Calculated properties

| Crystal | Case | Method | Remark | Result |
|---|---|---|---|---|
| Tl-doped SiGe (F-43m, 6.25% of Ge sites substituted, 1.5×10²¹ cm⁻³) | long-range-ordered alloy, periodic impurities in the neutral charge state, lattice vectors from r2SCAN before doping, defect point group -43m | r2SCAN | not checked against measurements | mean nearest-neighbor distance of Tl 2.533 Å; displacement of Tl from the lattice site 0.00 Å; mean nearest-neighbor distance of the replaced atom in the undoped host 2.402 Å |
| InGaZnO4 (R3m) with Tl on 11.1% of the Ga sites (1.4×10²¹ cm⁻³) | crystal with Ga and Zn in separate layers, periodic array of neutral dopants, at the undoped r2SCAN lattice, site symmetry m | r2SCAN | not checked against measurements; the cell's shape limits the site symmetry | mean nearest-neighbor distance of Tl 2.142 Å; shortest nearest-neighbor distance of Tl 2.125 Å; longest nearest-neighbor distance of Tl 2.155 Å; displacement of Tl from the lattice site 0.04 Å; mean nearest-neighbor distance of the replaced atom in the undoped host 1.932 Å |
| diamond-cubic Ge (Fd-3m) with 3.12% of its atoms replaced by Tl (1.4×10²¹ cm⁻³) | ordered doping, neutral -43m-symmetry centers, lattice parameters constrained to those of the undoped r2SCAN crystal | r2SCAN | not checked against measurements | mean nearest-neighbor distance of Tl 2.587 Å; displacement of Tl from the lattice site 0.00 Å; mean nearest-neighbor distance of the replaced atom in the undoped host 2.458 Å |